aqueous [Hg(C2H7NO)(OH)]⁺, T-shaped, singlet, ligand bound by 1 alcohol OH and 1 amine N, protonated at coordinated alcohol O; ligand, in any protonation state: ethanolamine by B3LYP-D4/C-PCM with 12 explicit outer waters => mean length of the Hg–N bonds to the ligand's amine donors 2.096 angstrom, mean Hg–OH(alcohol) bond length 2.742 angstrom, average Hg–O distance to the hydroxo ligands 2.022 angstrom, total number of HBs donated to the outer solvating waters 3, number of H-bonds accepted from outer-shell waters 3